Computed values

1. CdTe, hydrogen in an interstitial position (H_{i}), ground-state configuration in each charge state: DD-r2SCAN (remark: not checked against measurements) lowest of the three principal elastic dipole components, charge +1, Fermi level pinned to the VBM (positive = lattice dilation) 5.3 eV, intermediate principal value of the force dipole tensor (elastic dipole, positive for dilation of the crystal) in the +1 charge state, EF at the valence band top 5.3 eV, largest principal value of the elastic dipole tensor in charge state +1 with the Fermi level at the VBM (positive for lattice expansion) 6.2 eV
2. the gas-phase reaction SiH3(NiPr2) + NH3 → SiH3(NH2) + HNiPr2: transition-state theory on ωB97M(2)//PBE0-D3(BJ) (remark: not checked against measurements; the barrier from the reactants' complex may be much higher) log10 of the pseudo-first-order rate constant in s⁻¹ at 100 Pa of co-reactant and 200 °C -12.2, log10 of the pseudo-first-order rate constant in s⁻¹ at 100 Pa of co-reactant and 300 °C -9.7, log10 of the pseudo-first-order rate constant in s⁻¹ at 100 Pa of co-reactant and 400 °C -8.0
3. alpha-quartz GeO2 (space group P3_121, #152), germanium monovacancy (V_{Ge}), charge -1, spin 1/2, about C1 symmetry, nucleus: Ge with 4 O at 1.73 to 1.74 Å, 4.42 Å from the atom with the most spin: r2SCAN on HSE06 geometries (remark: this charge is never the stable one; the isotropic part lacks core polarization) ⁷³Ge Fermi contact hyperfine interaction 1.10 MHz, b(⁷³Ge) (hyperfine tensor with A∥ = a + 2b) 0.04 MHz
4. polar orthorhombic (Pca21) ZrO2 with Y on 6.25% of the cation sites and compensating vacancies on 1.56% of the O sites, (111) film at -1% biaxial strain, one quasi-random Zr30Y2O63 cell, lowest unconstrained path found for polarization reversal in 32 formula units: r2SCAN+rVV10 (remark: not checked against measurements) ferroelectric switching barrier 28.5 meV per formula unit
5. a free-standing (101) film of 8 cation layers cut from polar orthorhombic (Pca21) ZrO2, polar axis c, in-plane lattice relaxed, with areas as cut, bare, faces named by its polarization as cut: one-shot HSE06 on r2SCAN+rVV10 orbitals and geometries (remark: not checked against measurements; the film left that phase as it relaxed, and what it became depends on the search; the k-mesh can miss a band edge) ionization energy (IE) of the surface toward which the polarization points 6.30 eV, ionisation energy at the polarisation's negative face 7.36 eV, E_vac − E_CBM at the positive polar face 1.97 eV, depth of the conduction band minimum below the vacuum level of the negative polar face 3.03 eV, calculated band gap Eg (counting any surface states) 4.33 eV
6. aqueous reaction of [Si(C3H2O4)(OH)3]⁻ with H2O to give [Si(C3H2O4)(OH)4]²⁻ and H⁺, ligand, in any protonation state: malonate: PBE0-D3(BJ)/SMD//B3LYP-D4 with no outer waters and a literature proton hydration energy (remark: the same calculation in ωB97M-V/SMD missed its lab check; the method's mean absolute error on like measurements is 4.1 log units) pKa value at 25 °C 10.4
7. Sb in place of one Si atom in the top plane of the Ru/Si-terminated CsCl-type RuSi(110) surface, Sb displaced from the lattice site after relaxation: RPBE on rescaled rev-vdW-DF2 geometries (remark: the same calculation in rev-vdW-DF2 missed its lab check on pure metals) substitution energy of Sb for Si (Sb referenced to gas-phase SbH3 minus 3/2 H2, Si to solid Si) -1.28 eV, E_segr from a like site at 4.2 Å depth to this site (negative if exothermic) -2.81 eV
8. SiCl2F2 adsorbed on Si-terminated IrSi(011) (axes b < a < c): rev-vdW-DF2 (remark: this method missed its lab check) adsorption energy, with more negative values meaning stronger binding -0.37 eV, ΔE_form (ref. HF(g), SiH4(g), HCl(g), H2(g)) -4.51 eV
9. the reaction Ni(acac)2* → Ni(CH3C(O)CC(CH3)O)(acac)* + H* on Al/Ni-terminated NiAl(110) precovered with 21.9 Ni per nm², 1.64 nm² cell, acac: acetylacetonate: harmonic transition-state theory on rev-vdW-DF2 (remark: this method missed its lab check on clean surfaces' barriers; the surface itself rearranges; the program warned about an electronic state; may be too fast, as any rise to the separated fragments isn't counted) reactive sticking coefficient at 300 °C (log10) 0.0
10. cyclo[C(C(C)(CH3))CCC(CH2)CHCH](ads) + O(ads) → cyclo[C(C(C)(CH3))CCC(CH)CHCH](ads) + OH(ads) on Ru(0001): harmonic transition-state theory on rev-vdW-DF2 (remark: this method missed its lab check on barriers) base-10 logarithm of the per-site forward rate constant in s⁻¹ at 200 °C and unit coverages -2.8, base-10 logarithm of the per-site forward rate constant in s⁻¹ at 300 °C and unit coverages 0.0, base-10 logarithm of the per-site forward rate constant in s⁻¹ at 400 °C and unit coverages 2.0, 300 °C reverse rate constant per site at unit coverages, log10(k/s⁻¹) 8.9
11. WF6 adsorbed on bare rutile SnO2(110), coverage 0.78 per nm², intact: r2SCAN+rVV10 (remark: partly dissociated, with a bond stretched by over 18%) sum of the net atomic Bader charges over the adsorbate -0.24 e, adsorption-induced change in vacuum level, ΔE_vac 0.49 eV
12. isolated slab with 8 metal-atom layers built from bulk P42/nmc Hf0.5Zr0.5O2 in the (112) orientation, alternating Hf/Zr planes, coverage of 3 O_ads (peroxo) per 37 Å² per side, indexed to a 3.6 × 3.6 × 5.2 Å cell: one-shot HSE06 on r2SCAN+rVV10 orbitals and geometries (remark: not checked against measurements; it may have no barrier to the lower form; only metastable; the k-mesh can miss a band edge) surface ionization potential on the side where the vacuum level lies higher 8.19 eV, E_vac − E_VBM at the surface with the lower E_vac 7.94 eV, electron affinity (E_vac − EC), higher-E_vac face 3.78 eV, electron affinity (EA) on the lower-vacuum-level side 3.54 eV, calculated band gap Eg (counting any surface states) 4.41 eV
13. ligand detachment step on NiSi2(111) with Si termination (Ni(CH3N(CH3)CH2CHN(CH3)CH3)Cl2* → NiCl2* + CH3N(CH3)CH2CHN(CH3)CH3*): harmonic transition-state theory on r2SCAN+rVV10//rev-vdW-DF2 (remark: the same calculation in rev-vdW-DF2 missed its lab check on barriers; the path may rise further; only an estimate, as no saddle converged) base-10 logarithm of the forward reaction rate constant in s⁻¹ at 200 °C 12.2, base-10 logarithm of the forward reaction rate constant in s⁻¹ at 300 °C 12.2, base-10 logarithm of the forward reaction rate constant in s⁻¹ at 400 °C 12.2, 300 °C reverse rate constant per site at unit coverages, log10(k/s⁻¹) 1.4
14. isolated neutral Be–Xe atom pair, most stable electronic state found, E = 0 for the dissociated atoms: scalar-relativistic LDA (remark: not checked against measurements) interaction potential at an internuclear distance of 0.4 Å 890.5 eV, interaction potential at an internuclear distance of 0.45 Å 667.0 eV, interaction potential at an internuclear distance of 0.5 Å 507.9 eV, interaction potential at an internuclear distance of 0.6 Å 303.3 eV, interaction potential at an internuclear distance of 0.7 Å 188.1 eV, interaction potential at an internuclear distance of 0.8 Å 122.5 eV
15. a-In–Ga–Zn–O with cation ratio In:Ga:Zn = 2:2:1, O atom (bonded to 1 In and 2 Ga; 3.85 Å from the defect) at interstitial H (charge +1; as a hydroxyl; nearest metals Zn at 2.5 Å, Zn at 2.7 Å, Ga at 2.8 Å, In at 2.8 Å and In at 2.9 Å): r2SCAN meta-GGA (remark: such values missed their lab check; a learned potential made the glass) C_Q(¹⁷O) 5.13 MHz, asymmetry parameter of the nuclear quadrupole interaction 0.26
16. clean (11-20) face of GaN, reaction NH3(g) → NH2* + H* (dissociative adsorption; NH2 goes to the Ga atom and H to the N atom) at two bonded surface atoms (bare Ga and bare N), A = 1.14 nm² per surface cell: ωB97M-V//r2SCAN+rVV10 (remark: not checked against measurements) precursor-state adsorption energy before reaction (negative = bound) -1.73 eV, product energy referenced to the separated reactants -1.41 eV